Calculated properties

formula, method, valence band offset (Y0.5La0.5LuO3 relative to SrSnO3) [eV], computed bandgap of Y0.5La0.5LuO3 [eV], computed bandgap of SrSnO3 [eV]
Y0.5La0.5LuO3/SrSnO3 heterojunction on a (001) La0.5Bi0.5In0.5Lu0.5O3 substrate, a dielectric-dependent hybrid+SOC, 0.976, 6.40, 3.88